According to rev-vdW-DF2, the elementary step CH3CHCH* + * → CH2CHCH* + H* on Mo5Si3(110) with Si termination (remark: this method missed its lab check; a much lower path may exist) has an energy barrier for the surface reaction from the adsorbed initial state of 1.15 eV. At the r2SCAN+rVV10//rev-vdW-DF2 level, the reaction CF3C(O)O* → CF2C(O)O* + F* on Ir(111) precovered with 5.8 O per nm² (1.03 nm² cell) (remark: the same calculation in rev-vdW-DF2 missed its lab check on clean surfaces' barriers) shows an energy barrier for the surface reaction from the adsorbed initial state of 2.22 eV, a reverse reaction barrier with respect to separately adsorbed products of 1.73 eV and a change in transition-state energy from the clean surface, with both energies relative to the gas of 0.78 eV. According to rev-vdW-DF2, the reaction Ru(CH2CHCH2)2(cod)* → Ru(CH2CHCH2)(CH2CCH2)(cod)* + H* on Ru(0001) precovered with 7.5 CO per nm² (1.59 nm² cell, cod: 1,5-cyclooctadiene) (remark: this method missed its lab check on clean surfaces' barriers) has an energy barrier for the surface reaction from the adsorbed initial state of 0.49 eV. According to rev-vdW-DF2, the reaction Al(CH3)Cl* → Al(CH3)* + Cl* on Al/Cu-terminated θ-CuAl2(101) (remark: this method missed its lab check) has an energy barrier for the surface reaction from the adsorbed initial state of 0.27 eV. At the optB88-vdW//rev-vdW-DF2 level, the reaction Ni(CH2CHCH2)(Cp)* → Ni(CH2CHCH2)* + (Cp)* on Ni/Si-terminated NiSi(111) precovered with 3.5 CH3 per nm² (1.16 nm² of surface per periodic cell) (remark: the same calculation in rev-vdW-DF2 missed its lab check on clean surfaces' barriers; the layer rearranges into a higher form than its reference, and a lower one may exist; the barrier may be far too high, as the path may not begin at the reactant's lowest pose) shows an energy barrier for the surface reaction from the adsorbed initial state of 0.74 eV. At the optB88-vdW//rev-vdW-DF2 level, the reaction AlH3(N(CH3)3)* → AlH3* + N(CH3)3* on Al-terminated γ-TiAl(110) precovered with 17.5 Al per nm² (1.37 nm² of surface per periodic cell) (remark: the same calculation in rev-vdW-DF2 missed its lab check on clean surfaces' barriers) shows an energy barrier for the surface reaction from the adsorbed initial state of 0.90 eV, a transition-state level on the energy profile, with the gas-phase reactant as zero of -0.39 eV and a change in transition-state energy from the clean surface, with both energies relative to the gas of 0.46 eV. According to r2SCAN+rVV10//rev-vdW-DF2, CH3CH2CH2* → CH3CH2CH* + H* on Al/Cu-terminated η2-CuAl(001) (axes b < c < a) (remark: the same calculation in rev-vdW-DF2 missed its lab check; the barrier may be too low, as DFT didn't follow the whole path) has an energy barrier for the surface reaction from the adsorbed initial state of 1.84 eV. According to RPBE//rev-vdW-DF2, CH3CH2OH* → CH2CH2OH* + H* on Mo(110) precovered with 10.7 O/nm² (1.12 nm² of surface per periodic cell) (remark: the layer has a lower arrangement that the search missed; the layer rearranges into a higher form than its reference, and a lower one may exist) has an energy barrier for the surface reaction from the adsorbed initial state of 1.32 eV and a change in transition-state energy from the clean surface, with both energies relative to the gas of 0.31 eV. According to RPBE//rev-vdW-DF2, the reaction Co(acac)3* → Co(CH3C(O)CHC(CH2)O)(acac)2* + H* on Si-terminated CoSi2(111) precovered with 6.1 Co per nm² (1.49 nm² cell, acac: acetylacetonate) (remark: the barrier may be too high, as the path starts above the reactants' lowest state; the reactant is unbound in this method, so this means little) has an energy barrier for the surface reaction from the adsorbed initial state of 0.50 eV. According to r2SCAN+rVV10//rev-vdW-DF2, the reaction Rh(cod)(Cp)* → Rh(cod)* + (Cp)* on Rh(211) precovered with 7.9 NH per nm² (1.78 nm² cell, cod: 1,5-cyclooctadiene) (remark: the same calculation in rev-vdW-DF2 missed its lab check on clean surfaces' barriers; the slab's lower magnetic state isn't used) has an energy barrier for the surface reaction from the adsorbed initial state of 1.94 eV and a transition-state level on the energy profile, with the gas-phase reactant as zero of 0.66 eV. According to optB88-vdW//rev-vdW-DF2, the reaction AlI3* → AlI2* + I* on Al/Ir-terminated IrAl(110) precovered with 2.9 CH2CHCH2 per nm² (1.02 nm² cell) (remark: the same calculation in rev-vdW-DF2 missed its lab check on clean surfaces' barriers; the saddle has no imaginary mode on a rigid slab) has an energy barrier for the surface reaction from the adsorbed initial state of 0.31 eV, a transition-state level on the energy profile, with the gas-phase reactant as zero of -2.25 eV and a change in transition-state energy from the clean surface, with both energies relative to the gas of 0.89 eV. According to optB88-vdW//rev-vdW-DF2, the reaction Al(CH3CH(CH2)CH3)(dmap)* → Al(CH3CH(CH2)CH3)* + dmap* on Al-terminated NiAl(100) (dmap: 1-dimethylamino-2-propoxide) (remark: the same calculation in rev-vdW-DF2 missed its lab check; DFT didn't follow the whole path) has an energy barrier for the surface reaction from the adsorbed initial state of 0.75 eV. According to optB88-vdW//rev-vdW-DF2, the reaction Zr(MeCp)* → Zr* + (MeCp)* on Al-terminated D023-ZrAl3(110) (remark: the same calculation in rev-vdW-DF2 missed its lab check) has an energy barrier for the surface reaction from the adsorbed initial state of 2.29 eV. According to rev-vdW-DF2, the reaction Ni(CH2CHCH2)2* → Ni(CH2CHCH2)(CH2CCH2)* + H* on Ni-terminated δ-Ni2Si(100) (axes b < a < c) precovered with 8.6 SiCl per nm² (1.05 nm² cell) (remark: this method missed its lab check on clean surfaces' barriers; the layer has a lower arrangement that the search missed; the surface itself rearranges; the layer rearranges into a higher form than its reference, and a lower one may exist; the barrier may be too low, as DFT didn't follow the whole path) has an energy barrier for the surface reaction from the adsorbed initial state of 4.65 eV and a transition-state level on the energy profile, with the gas-phase reactant as zero of 4.17 eV. According to rev-vdW-DF2, the reaction Pt(CH3)3(Cp)* → Pt(CH3)2(Cp)* + CH3* on Si-terminated PtSi(011) (axes b < a < c) precovered with 3.8 CH3 per nm² (1.58 nm² of surface per periodic cell) (remark: this method missed its lab check on clean surfaces' barriers; the saddle is mainly another motion than the bond's breaking) has an energy barrier for the surface reaction from the adsorbed initial state of 0.81 eV and a transition-state level on the energy profile, with the gas-phase reactant as zero of -0.76 eV. According to r2SCAN+rVV10//rev-vdW-DF2, the reaction Al(CH3)2(Cp)* → Al(CH3)(Cp)* + CH3* on Al-terminated RuAl(100) (remark: the same calculation in rev-vdW-DF2 missed its lab check; an adsorbate's ring lies on the surface, and has nearly left its metal) has an energy barrier for the surface reaction from the adsorbed initial state of 0.79 eV.